Calculated properties

Calculations on Zr incorporated on the Hf sublattice neighboring an O vacancy in monoclinic HfO$_{2}$ (charge +1, spin 1/2, on the O site with 3 Hf at a mean 2.08 Å, about C1 symmetry, nucleus: O with 3 Hf at 2.06 to 2.10 Å, 3.62 Å from the atom with the most spin) with r²SCAN on HSE06 geometries (remark: in a test radical the isotropic part was over 25% off the all-electron value) yield an isotropic hyperfine parameter a for ¹⁷O of -11.9 MHz and an anisotropic part b of the ¹⁷O hyperfine interaction (A∥ = a$_{iso}$ + 2b) of -3.32 MHz.